Q: What does PBEsol give for substitutional Os (Mo site) at the 1/2⟨111⟩ dislocation of edge character in molybdenum (space group Im-3m) (slip vector 1/2⟨111⟩ on (110), line sense along ⟨112⟩, one defect per 7.7 Å of dislocation length)?
A: The distance from Os to its nearest atom (in the bulk) is 2.72 Å and the Löwdin charge of Os (in the bulk) is 0.20 e.

Task: estimate the PBEsol result for substitutional Os (Rh site) at the 1/2⟨110⟩ dislocation of edge character in elemental rhodium (space group Fm-3m) (slip vector 1/2⟨110⟩ on (111), line sense along ⟨112⟩, one defect per 9.3 Å of dislocation length).
Answer: distance from Os to its nearest atom (in the bulk) 2.66 Å and Löwdin charge of Os (in the bulk) 0.25 e

Task: estimate the PBEsol result for substitutional Os (Ir site) at the 1/2⟨110⟩ dislocation of 60° character in iridium (space group Fm-3m) (slip vector 1/2⟨110⟩ on (111), line sense along ⟨110⟩, one defect per 8.1 Å of dislocation length).
Answer: distance from Os to its nearest atom (in the bulk) 2.69 Å and Löwdin charge of Os (in the bulk) 0.19 e

Task: estimate the PBEsol result for Os solute substituting for W at the screw dislocation with Burgers vector 1/2⟨111⟩ in wolfram (space group Im-3m) (1/2⟨111⟩ dislocation, line along ⟨111⟩, one defect every 8.2 Å along the dislocation).
Answer: distance from Os to its nearest atom (in the bulk) 2.74 Å and Löwdin charge of Os (in the bulk) 0.26 e